Simulation summary

W3VP8 (space group Cm)
functional: DFT-r2SCAN
mean Bader basin volume (V): 8.8 Å³
mean Bader basin volume (W): 13.1 Å³
mean Bader basin volume (P): 15.7 Å³

δ-dinickel silicide
functional: DFT-HSE06
calculated band gap: 0.0 eV
measured: band gap = 0 eV (metallic, no gap)

Mg2Ag2TeO6 (space group C2/m)
functional: DFT-r2SCAN
shear modulus: 30.3 GPa
Young's modulus: 81.1 GPa
Poisson ratio: 0.34
density: 5.34 g/cm³
hydrostatic bulk modulus: 78.5 GPa
universal anisotropy index: 16

Zn4PtPd3 (space group Pmmm)
functional: DFT-r2SCAN
calculated band gap with spin-orbit coupling: 0.00 eV